DFT results

HSE06-D3(BJ)//r²SCAN+rVV10 gives the reaction O-H* + Si(nPr)Cl3 → O-Si(nPr)Cl2* + HCl (Si(nPr)Cl3 = trichloro(propyl)silane) on methylated amorphous SiO2 (a model of SiOCH), with 2.8 Si-CH3 and 1.4 OH per nm² (1.45 nm² cell) (remark: not checked against measurements; one patch of a glass that a learned potential made; the slab may have a lower form) a reaction energy (from the separated reactants to the adsorbed products) of -0.99 eV, a reaction energy (from the separated reactants to the separated products) of -0.67 eV and a desorption energy of the gaseous product of 0.32 eV. rev-vdW-DF2//PBE0-D3(BJ) predicts that the gas-phase reaction cyclo[C(CCH2)CHCHCHCH] → cyclo[C(CCH)CHCHCHCH] + H has a reaction enthalpy at 298 K of 349.8 kJ/mol. one-shot HSE06 on r²SCAN+rVV10 orbitals and geometries predicts that a Pca2_1 ZrO2 (110) slab in vacuum (8 cation layers) (polar c axis, coverage of 3 HCl per 37 Å² on each face) (remark: not checked against measurements; sensitive to the arrangement of H) has a change in ionisation energy from the bare film (from the bulk band edge, mean of both faces) of 2.56 eV. scalar-relativistic CCSD(T) gives the Ga + W system (two neutral atoms in free space) (lowest-energy electronic solution found, head-on encounter, energy as ECM) (remark: not checked against measurements; lacks spin-orbit coupling, which matters here; less sure, as one determinant describes the pair poorly) a distance of closest approach (at 10 eV) of 1.628 Å.